Q: What does r2SCAN+rVV10 give for La2YIn3Te6 [C2/m]?
A: The modulus of rigidity is 19.0 GPa, the elastic modulus (E) is 47.4 GPa, the Poisson's ratio is 0.25, the density is 5.77 g cm⁻³, the K is 31.4 GPa and the universal anisotropy index A^U is 1.8.